Simulation summary

According to PBEsol on r2SCAN geometries, the In_V defect in vanadium(III) nitride (VN) (No. 187) (Δμi ≤ 0 and vacancy E_f ≥ 0 as the only bounds on the rich limits, no limits from other compounds) (remark: not checked against measurements; a structure wasn't relaxed in its final electronic state) has a solution energy of In under V-rich conditions, relative to bulk In of 6.87 eV and a solution energy of In under N-rich conditions, relative to bulk In of 4.11 eV.
At the optB88-vdW//rev-vdW-DF2 level, the reaction Mo((CH3)3CN)2(N(CH3)2)2* → Mo(CH3C(CH2)(CH3)N)((CH3)3CN)(N(CH3)2)2* + H* on Mo(321) precovered with 5.4 Si per nm² (1.67 nm² cell) (remark: the same calculation in rev-vdW-DF2 missed its lab check on clean surfaces' barriers; the clean surface was searched harder than the layer) shows a change in transition-state energy from the clean surface, with both energies relative to the gas of 1.89 eV.
At the r2SCAN+rVV10 level, a shorted capacitor of polar (Pca21) ZrO2 (001) between W(110) electrodes (8 cation planes thick, bcc W strained to fit the film, abrupt single-domain model, polarization counted from cubic fluorite, with 1/2 O added and 1/2 H added for each outermost cation at its top interface, polarized away from the top interface, at the interface that the polarization points toward) (remark: not checked against measurements) shows an interlayer spacing between the last cation layer of the film and the first electrode layer of 2.55 Å, a buckling of the first electrode layer of 0.34 Å, an areal Bader charge density of the nearer half of the electrode of -0.02 e/nm², a mean Bader charge on the outermost oxygen atoms of the film of -1.26 e and a Δz_max of the film's O beyond its outermost cations of 0.93 Å.
At the r²SCAN level, an extra Al atom in amorphous ZrSiO4 (charge +1, mean over cells) (remark: a learned potential made the glass; an electronic state is unsure; charge or spin leaves the guest in some cells) shows a Bader charge of Al at the transition state of migration of 2.16 e, a d_min(Al–X), X = any atom, migration saddle point of 1.73 Å and a saddle-point strain energy of the amorphous network during migration of 6.76 eV.